Formula	Symmetry	System	Theory	Result	lab value
Bi2GaAu	P4/mmm	-	DFT (PBEsol)	lowest optical phonon at the zone centre (negative if imaginary) 13.17 cm⁻¹	-
wurtzite indium monoarsenide	-	-	PBE+D3(BJ)	energy of formation -0.16 eV/atom	InAs (F-43m): formation enthalpy -58.6 kJ/mol (298 K)
titanium monosilicide	Cmmm	-	revPBE	density of states within about 0.2 eV of the Fermi level 0.596 states/eV per atom; mean Fermi velocity 4.160 10⁵ m/s	-
CdMnS2	Cm	+2.4% uniaxial strain along [100]	DFT (PBEsol)	net moment 1.25 μB/atom	-